Simulation summary

[PBEsol ΔSCF on r²SCAN+rVV10 geometries] OH/H-terminated Si(100)-(2×1) (one of each per dimer, all OH on the same side of the dimer row), O atom (in O3Ru; bonded to Ru, and to Si of the surface; accepting an H bond from O) of reacted RuO4 (split into O2Ru (on Si) and 2 × O (on Si)), surface coverage 0.85 nm⁻² (remark: its lab check passed, but had no case like this; other products may be lower; less sure, as electrons probably drifted into a level that the hole pulls down): O 1s core ionization energy (relative to the vacuum level of the surface with no adsorbate, calibrated using one experimental peak) = 534.63 eV
[ωB97X-D3(BJ)] pre-reaction complex of the gas-phase oxidative addition PtCl2(CO) + H2O → PtH(OH)Cl2(CO), S = 0: molar entropy at 298 K and 1 bar referenced to the isolated reactants = -145.2 J/(mol K), sum of Hirshfeld charges on the atoms of the first reactant = -0.23 e
[PBE0-D3(BJ)//ωB97X-D3(BJ)] gas-phase ion-pair formation e⁻ + HiPr-fmd → (CH3)2CHNCHNH⁻ + iPr⁺ + e⁻, parent molecule: N,N'-diisopropylformamidine (remark: not checked against measurements): thermochemical threshold at 0 K = 8.87 eV
[r²SCAN] wurtzite GaN [P63mc], Ta on Ga's site, net spin 0 μB at charge +2 and 1 μB at charge +1 (remark: one charge would lose its carrier to a band; from an extrapolated curve; such values missed their lab check): reorganisation energy λ for q = +1, starting at the q = +2 equilibrium geometry = 0.54 eV, electron–phonon coupling strength (Huang–Rhys factor) in charge state +1, from the geometry of charge state +2 = 13
[r²SCAN] amorphous In-Ga-Zn oxide (In:Ga:Zn = 1:2:1), 99 O atoms, defect-free, quenched sample 4 (remark: not checked against measurements; a learned potential made the glass): width (standard deviation) of the distribution of initial-state 1s shifts over oxygen atoms = 0.37 eV, min. O 1s ΔEB (initial state, vs. mean) = -0.87 eV, maximum initial-state O 1s CLS (site BE minus the atoms' mean BE) = 0.71 eV
[ωB97X-D3(BJ)] gas-phase silylation TS for Rh(CH2CHCH2)3 + Si2H6 → Rh(CH2CHCH2)2(SiH3) + SiH3CH2CHCH2, on the S = 0 spin surface: magnitude of the imaginary wavenumber = 134 1/cm, length of the extra rhodium-silicon bond connecting the two reaction partners = 2.66 Å, Rh-Si Mayer bond order (extra bond between the reactants) = 0.35, sum of Hirshfeld charges on the atoms of the first reactant = 0.14 e
[r²SCAN-D4//ωB97X-D3(BJ)] ion-pair production in the gas phase (e + TeO2F2 → TeOF2⁺ + O⁻ + e) (remark: not checked against measurements): thermochemical threshold at 0 K = 11.44 eV
[HSE06 + Boltzmann transport with a constant mean free path] tetragonal BaNi2P2 [I4/mmm], relaxed using the r2SCAN functional (remark: the same calculation in r2SCAN missed its lab check; a component's sign depends on the scattering that is assumed; so anisotropic that a polycrystal's value can lie far from the mean): low-field ordinary Hall constant at 295 K for a field applied along the a direction (positive if hole-like) = -1.25 ×10⁻¹⁰ m³/C, ordinary Hall coefficient R0 in the low-field limit (T = 295 K, H ∥ c, negative for electrons) = 0.368 ×10⁻¹⁰ m³/C, orientation-averaged normal Hall coefficient at 295 K (low field, negative for n-type conduction) = -0.713 ×10⁻¹⁰ m³/C
[LAK on r²SCAN geometries] a-In-Ga-O (cation ratio In:Ga = 2:1), H atom (of a hydroxyl; nearest O at 0.994 and 1.78 Å; its O has Ga at 1.95 Å (which has 5 O), Ga at 2.03 Å (6 O), In at 2.32 Å (5 O)) at interstitial H (charge +1; as a hydroxyl; nearest metals Ga at 2.5 Å, Ga at 2.6 Å, Ga at 2.6 Å, In at 2.8 Å and In at 2.9 Å) (remark: such values missed their lab check, which had only other elements; a learned potential made the glass): ²H quadrupolar coupling constant (C_Q) = 0.204 MHz, ηQ = 0.04
[PBEsol] Ag substitution for Ti at the (011) TB of C54 TiSi2, areal solute density 1/1.13 nm⁻², indices referred to a cell with a < b < c (remark: not checked against measurements): solute segregation energy to the energetically preferred site from a substitutional site in bulk TiSi2 (negative if bound) = -0.47 eV
[rev-vdW-DF2] cyclo[CCCH(O)CHCH] adsorbed on Ir(211): minimum adsorbate–surface O–Ir distance = 1.97 Å, minimum adsorbate–surface C–Ir distance = 2.01 Å, intramolecular O–C bond length of the adsorbed species = 1.40 Å, r_max(C–H), adsorbate-internal bonds = 1.11 Å, longest C–C bond in the adsorbed species = 1.55 Å
[r²SCAN+rVV10] antipolar Pbca ZrO2 (100) slab in vacuum (3 cation layers), indexed with a = 10.1 Å, b = 5.3 Å, c = 5.1 Å, no adsorbates (remark: not checked against measurements; it may have no barrier to the lower form; only metastable): average bond length in cation layer 1 from the surface with the higher vacuum level = 2.021 Å, average bond length in cation layer 2 from the surface with the higher vacuum level = 2.138 Å, average bond length in cation layer 3 from the surface with the higher vacuum level = 2.082 Å
[RPBE on rescaled r²SCAN geometries] cubic niobium(IV) carbide [Fm-3m], cleavage along the (211) plane, a cut that shares one atomic plane's atoms between the two sides, with C outermost on one side and Nb on the other (remark: not checked against measurements; may be of another magnetic state; this cut was chosen for its relaxed work, and a flat one may break fewer bonds): unrelaxed cleavage energy (total for both faces) = 7.33 J/m^2, rigid-block cohesive strength estimated at the separation of maximum traction in r2SCAN = 49.0 GPa
[PBEsol] isolated Cu adatom on two pseudomorphic Zn layers grown on Cu(111) (remark: not checked against measurements; the adatom is metastable, as it's lower once it enters or rearranges the surface; the added element's arrangement is assumed): activation energy for adatom hopping along the easiest direction = 0.039 eV
[rev-vdW-DF2] nitrogen interstitial in the subsurface region of Rh(110), N in its lowest-energy position at depths up to 2.15 Å, 1.6 atoms nm⁻² (remark: this method missed its lab check on pure metals): E_abs(N) vs. NH3(g) − 3/2 H2(g) (exothermic if < 0) = 1.45 eV, energy relative to adsorbed N = 0.88 eV
[HSE06+D3(BJ)//r²SCAN+rVV10] single Pt adatom on bare wurtzite ZnO(10-10), without surface reaction (remark: the same calculation in r2SCAN+rVV10 missed its lab check): energy gain on adsorption of an isolated atom, E(slab) + E(free atom) − E(adatom/slab) = 2.78 eV
[r²SCAN] hexagonal titanium [P6_3/mmc], Ag(i) migration (remark: not checked against measurements; activation energies built on it missed their lab check): Em in the (001) plane = 0.63 eV, migration barrier for purely interstitial diffusion, without occupying a host lattice site = 0.28 eV
[r²SCAN + a Boltzmann size-effect model] hexagonal Re2C [P6_3/mmc], J ∥ [11-20] on (0001), single crystal, Fuchs-Sondheimer-type diffuse surfaces with p = 0 (remark: not checked against measurements; its bulk resistivity comes from a calculation that missed its lab check): 295 K resistivity of a 5 nm-thick film = 26.5 μΩ·cm, 295 K resistivity of a 10 nm-thick film = 18.8 μΩ·cm, 295 K resistivity of a 20 nm-thick film = 14.8 μΩ·cm
[r²SCAN] CdTe [F-43m], (111) surface, 18.9 Å slab, relaxed in the 1×1 cell, cut between atomic planes 2.84 Å apart, with Cd outermost on one side and Te on the other, on the side cut with Te outermost, for the Cd atom 0.93 Å below the outermost atom (remark: may depend on the slab's thickness): out-of-plane displacement Δz from the bulk site (positive outward) = 0.13 Å, in-plane displacement from the bulk position = 0.01 Å, Bader charge = 0.57 e, closest Cd-Te contact = 2.832 Å
[rev-vdW-DF2 with spin-orbit coupling] 5-layer stack of WS2 in AbA BcB CaC AcA CbC stacking, stacking listed bottom to top, anions in uppercase (remark: not checked against measurements): energy of the conduction band bottom at 0.53 of the Γ-to-K line with the top-side vacuum level set to zero = -4.482 eV, CBM weight on layer 1 from the bottom = 34 %, CBM weight on layer 2 from the bottom = 40 %, CBM weight on layer 3 from the bottom = 21 %, CBM weight on layer 4 from the bottom = 4 %, CBM weight on layer 5 from the bottom = 0.00 %
[ωB97M-V without VV10//ωB97X-D3(BJ)] gaseous SiH2(OEt), name: ethoxodihydridosilicon: molecular dipole moment = 1.32 D
[r²SCAN+rVV10//rev-vdW-DF2] Ni/Si-terminated NiSi(111) with adsorbed CH3CHNCH3 (remark: the same calculation in rev-vdW-DF2 missed its lab check): adsorption energy, with more negative values meaning stronger binding = -2.52 eV, reaction energy to form it from the gases CH4, NH3 and H2 = 1.39 eV
[rev-vdW-DF2] reaction Si2* → 2 Si* on Si-terminated MnP-type RhSi(011) (axes b < a < c) (remark: not checked against measurements): ΔEr (each adsorbed species calculated separately) = -0.46 eV
[transition-state theory with Eckart tunneling on ωB97M-V//ωB97X-D3(BJ)] conversion of gaseous Ta((CH3)3CN)(N(CH3)2)3 and CH3OH into gaseous Ta((CH3)3CNH)(N(CH3)2)3(CH3O) via addition (remark: not checked against measurements; may be far slower at low pressure): log10 of the reaction efficiency k/k_coll at 100 °C in the high-pressure limit = -5.9, log10 of the reaction efficiency k/k_coll at 200 °C in the high-pressure limit = -5.8, log10 of the reaction efficiency k/k_coll at 300 °C in the high-pressure limit = -5.7, log10 of the reaction efficiency k/k_coll at 400 °C in the high-pressure limit = -5.6